Task: estimate the r²SCAN result for a Ga atom (bonded to 4 O; 3.70 Å from the defect) at an O vacancy (charge 0; the missing O was bonded to 2 Ga and 2 Zn; nearest metals Ga at 1.4 Å, Ga at 1.6 Å, Zn at 2.1 Å, Zn at 2.6 Å and Ga at 3.4 Å) in amorphous Ga-Zn-O with Ga:Zn = 2:1 (remark: such values missed their lab check; a learned potential made the glass).
Answer: quadrupole coupling C_Q of ⁷¹Ga 30.0 MHz and field-gradient asymmetry η 0.49

Q: What does r²SCAN on HSE06 geometries give for Ga-site Rh (Rh_Ga) in monoclinic InGaZnO₄ (IGZO) [P2/m, monoclinic] (Ga and Zn ordered in rows, charge +1, spin 1/2, about Cs symmetry, nucleus: Zn with 4 O at 1.96 to 2.06 Å, 3.42 Å from the atom with the most spin, mean of 2 alike) (remark: the isotropic part lacks core polarization)?
A: The isotropic ⁶⁷Zn hyperfine coupling a is 5.75 MHz and the axial ⁶⁷Zn hyperfine coupling b (A∥ = a + 2b) is 1.32 MHz.

Task: estimate the RPBE result for atomic H/RuAl(110), clean surface (θ = 1.00 nm⁻²).
Answer: shortest bond from adsorbate H to surface Ru 1.82 Å

Q: What does ωB97X-D3(BJ) give for gaseous MoCp(CO)2(NO)⁻ (doublet, anion of: dicarbonyl(cyclopentadienyl)(nitrosyl)molybdenum)?
A: The Hirshfeld spin population on each carbonyl ligand is 0.04 and the Hirshfeld spin population on the nitrosyl ligand is 0.93.

Q: What does rev-vdW-DF2 give for the reaction Si(CH3)(OCH(CH2N(CH3)2)(CH3))* → dmap* + SiCH3* on Cu(111) (dmap: 1-dimethylamino-2-propoxide) (remark: not checked against measurements)?
A: The reaction energy (each species adsorbed separately) is 0.70 eV.

Task: estimate the ωB97X-D3(BJ) result for gaseous MnBr3⁻ (sextet, anion of: manganese tribromide).
Answer: Hirshfeld charge on the Mn atom 0.25 e, Hirshfeld charge on each Br atom -0.42 e, Hirshfeld spin population on the Mn atom 4.65 and Hirshfeld spin population on each Br atom 0.12

Task: estimate the HSE result for a vacancy–vacancy defect pair (v_Ti–v_O) in anatase titania [I4₁/amd, tetragonal] (charge -1, spin 1/2, about Cs symmetry, nucleus: O with 2 Ti at 1.98 Å, with the most spin) (remark: this charge is never the stable one).
Answer: net p spin on the atom (in its PAW sphere) 0.710 electrons

Task: estimate the HSE result for a F–Cl defect pair (F_O–Cl_O) in monoclinic zirconium oxide [P2₁/c, monoclinic] (ground-state structure at each charge state q) (remark: its two charges lie on unlike sites or axes; not checked against measurements).
Answer: transition level above valence band (+2/+1) 4.71 eV, pressure coefficient of the transition level's height above the valence band (+2/+1) 4 meV/GPa and pressure coefficient of the transition level's depth below the conduction band (+2/+1) -7 meV/GPa

Q: What does GGA-PBEsol give for randomly placed interstitial O atoms in hexagonal Co (cobalt) [P6₃/mmc, hexagonal] (6.2 for every 100 sites of the host lattice, starting from ferromagnetic order)?
A: The density is 9.14 g/cm³ and the volume change from the perfect crystal with as many sites (uncertain by 0.5 points or more) is 5.3 %.

Q: What does rev-vdW-DF2 give for one rhodium atom on an unsupported, defect-free monolayer of 1H-TaS₂ (remark: the same calculation in r2SCAN+rVV10 missed its lab check)?
A: The binding energy (at its deepest site, against the free atom, positive if bound) is 5.07 eV, the energy relative to the free atom (at the transition state for passing through) is -2.38 eV, the energy relative to bulk Rh (at its deepest site) is 1.04 eV and the energy relative to bulk Rh (at the transition state for passing through) is 3.73 eV.

Task: estimate the r²SCAN+rVV10 result for the reaction O-H* + O-Si(OEt)3* → (O)2Si(OEt)2* + EtOH (later ligand exchange; following O-H* + Si(OEt)4 → O-Si(OEt)3* + EtOH; the grafted Si is bonded to one O of the surface) on amorphous SiO₂ with an areal OH density of 4.1 groups/nm² (periodic surface cell, 1.45 nm²) (remark: not checked against measurements; one patch of a glass that a learned potential made).
Answer: reaction energy (to the separated products) 1.03 eV, reaction energy (to the separated products, at the best site found) 0.77 eV, reaction energy (to the adsorbed products, before desorption) 0.56 eV and desorption energy of the gaseous product 0.47 eV

Task: estimate the ωB97M-V/SMD//B3LYP-D4 result for the aqueous cleavage of the Ge-Ge bond of GeH2(GeH3)-GeH3 (a cluster model of germanium) by F⁻ with NH4⁺ (with 3 extra waters treated explicitly, 1 mol L⁻¹ preassembled etchant, direct pathway involving no adduct) (remark: this method missed its lab check; the change with temperature is unreliable; ωB97M-V's barriers for Ge and SiGe are far above those from measured etch rates).
Answer: Gibbs energy barrier at 80 °C (largest rise from the reactants or any minimum reached first) 163.9 kJ/mol and log10 of the Eyring rate per bond in s⁻¹ (80 °C, 1 mol/L of preassociated etchant) -11.4

Task: estimate the B2GP-PLYP-D3(BJ)//ωB97X-D3(BJ) result for e + TaO(OH)₂ → O + Ta(OH)₂+ + 2e (dissociative ionization, gas phase) (remark: not checked against measurements; a ground state's spin is unsure).
Answer: thermochemical threshold energy at 0 K 14.91 eV

Task: estimate the r²SCAN+rVV10 result for one Ne atom in amorphous HfO2 (at one cell's bottleneck, centred 1.56 Å from the nearest atom of the undisturbed glass, closest contact Ne to O 2.21 Å) (remark: not checked against measurements; a learned potential made the glass; bonds of the glass change; the gas only turns or shifts at the saddle; a structure isn't fully relaxed).
Answer: barrier to diffusion (highest point of the easiest path through the glass, relative to the lowest site) 2.14 eV

Q: What does rev-vdW-DF2 give for the band of the symmetric Mo-O stretch of O bonded to Mo and Ru (one mode per cell) at the reacting site after the step MoO2Cl2 → MoO2Cl* + Cl* on clean Ru(0001) (supercell cross-section 1.0 nm²) (remark: such values missed their lab check in r2SCAN+rVV10; the product may have lower forms)?
A: The harmonic wavenumber is 763 cm-1.

Q: What does r²SCAN give for Ce on Al's site in wurtzite AlN [P63mc] (charge +1)?
A: The on-site force constant of Ce (softest direction) is 20.1 eV/Å², the on-site force constant of Ce (intermediate direction) is 21.7 eV/Å² and the on-site force constant of Ce (stiffest direction) is 21.7 eV/Å².

Q: What does PBE0-D3(BJ) on r²SCAN+rVV10 geometries give for the reaction Si-N + HBr → Si-Br + H-N of one molecule with one Si-N bond in a-SiCN:H (39 at.% H, Si₃₆N₂₂C₂₈H₅₄) (N bound to 3 Si is displaced from Si with 1 N and 3 C ligands, at a single representative 1.77 Å bond forming Si–N–Si angles of 113° and 119°) (remark: not checked against measurements; the glass is a bond-switching model; the molecule is no longer intact at the start)?
A: The energy of the molecule beside the bond before it reacts (relative to the free gas and the empty glass) is -0.60 eV.

Q: What does rev-vdW-DF2//r²SCAN+rVV10 give for the reaction CH3* + H* → CH4(g) (recombinative desorption) at two neighbouring atoms of a step's edge (C-CH3 and C-H) on 4H-polytype SiC, (0001) surface with bilayer steps, remaining dangling bonds terminated by H (periodic surface cell, 2.62 nm²) (remark: r2SCAN+rVV10 missed its lab check on barriers; a higher saddle may lie on the way; a spin crossing wasn't calculated; its electronic state is in doubt; the saddle covers only part of the step)?
A: The reverse barrier (from the adsorbed products) is 0.64 eV.

Task: estimate the r²SCAN + Boltzmann transport with a constant mean free path result for AlB2-type yttrium diboride (after r2SCAN structural relaxation) (remark: not checked against measurements).
Answer: transverse orbital magnetoresistance Δρ/ρ (averaged over three axes, with field times mean free path at 100 T nm) 0.31 %, transverse orbital magnetoresistance Δρ/ρ (averaged over three axes, with field times mean free path at 1000 T nm) 19 %, longitudinal orbital magnetoresistance Δρ/ρ (averaged over three axes, with field times mean free path at 100 T nm) 0.095 % and longitudinal orbital magnetoresistance Δρ/ρ (averaged over three axes, with field times mean free path at 1000 T nm) 6.3 %

Task: estimate the HSE06 ΔSCF on r²SCAN geometries result for the O atom (of those within 4 Å) whose 1s level changes most at an O vacancy holding one H (charge -1; with two electrons trapped on metals) in amorphous oxide with a metal composition of In:Ga:Zn = 2:1:2 (remark: not checked against measurements; a learned potential made the glass; without the cell's charged background, about 0.2 eV higher per unit of positive charge; most sites may ionize in a larger cell; some sites aren't minima in HSE06; some sites include a lasting rearrangement of the glass; most sites are probably less stable than at charge +1).
Answer: core-level O 1s binding-energy shift (relative to its element's mean in the defect-free film, mean over 10 sites) -0.21 eV, core-level O 1s binding-energy shift (relative to its element's mean in the defect-free film, lowest of 10 sites) -0.93 eV and core-level O 1s binding-energy shift (relative to its element's mean in the defect-free film, highest of 10 sites) 0.64 eV

Task: estimate the LAK on r²SCAN geometries result for a Zn atom (bonded to 4 O at 1.84 to 2.12 Å) in amorphous In-Ga-Zn oxide (In:Ga:Zn = 1:3:2) (defect-free, quenched sample 7) (remark: such values missed their lab check; a learned potential made the glass).
Answer: quadrupole coupling C_Q of ⁶⁷Zn -34.1 MHz

Q: What does r²SCAN+rVV10 give for the P21/c monoclinic phase of ZrO₂ with Dy dopants at 12.5% of cation sites and charge-neutralizing O vacancies at 3.12% of sites (fully relaxed, single Zr₂₈Dy₄O₆₂ SQS)?
A: The mean Born effective charge of Dy is 3.96 e, the mean Born effective charge of Zr is 5.23 e and the mean Born effective charge of O is -2.62 e.

Task: estimate the rev-vdW-DF2 result for adsorbed CHNH on Ni–Si-terminated NiSi(010) (lattice constants ordered b < a < c).
Answer: net Bader charge on the adsorbate -1.31 e, work function change on adsorption (one adsorbate per 1.16 nm²) -0.47 eV and highest harmonic wavenumber of the adsorbate 3410 cm-1

Q: What does r²SCAN-D4//ωB97X-D3(BJ) give for the gas-phase dissociative electron attachment e⁻ + Nb(O)Me2 → Nb(O)Me + CH3⁻ (remark: not checked against measurements)?
A: The thermochemical threshold energy at 0 K is 2.98 eV.